Task: estimate the HSE06 ΔSCF on r2SCAN+rVV10 geometries result for an Al atom (in C6H14AlO2; bonded to 2 O, and to 3 O of the surface) of the adsorbed product of the step O-H* + Al(OiPr)3 → O-Al(OiPr)2* + iPrOH on hydroxylated α-Al2O3(0001) (15.3 bridging OH/nm²) (at a coverage of 0.73/nm²) (remark: its lab check passed, but had no case like this; the product may have lower forms).
Answer: aluminum 2p3/2 core-electron binding energy shift (ΔCEBE) from the same level in the substrate 0.42 eV

Q: What does r2SCAN ΔSCF on r2SCAN+rVV10 geometries give for a surface Al atom (bonded to 3 N, and to F of the adsorbate; 0.1 Å above the adsorbate-free surface's top heavy atom; one of 2 alike) beside reacted BF3 (split into BF2 (on Al and N) and F (on Al)) on clean (10-10) surface of AlN (at a coverage of 1.08/nm²) (remark: its lab check passed, but had no case like this; other products may be lower)?
A: The aluminum 2p3/2 core-electron binding energy shift (ΔCEBE) from the same level in the substrate is 0.93 eV, the Al 2p3/2 CLS in the initial-state approximation, relative to the substrate peak is 0.40 eV and the final-state contribution to the Al 2p3/2 core-level shift relative to the substrate peak is 0.53 eV.